the second intermediate in the aqueous cleavage of the Ge-Ge bond of Ge(GeH3)(OH)F-GeH3 (a cluster model of germanium) by F⁻ (3 further explicit waters, etchant at 1 mol/L, associative path; at this point: with the bond broken and a new group on the center) was studied in ωB97M-V/SMD//B3LYP-D4, where its partial charge on the central Ge from IAO population analysis equals 1.42 e and its IAO partial charge of the leaving germanium atom equals -0.40 e.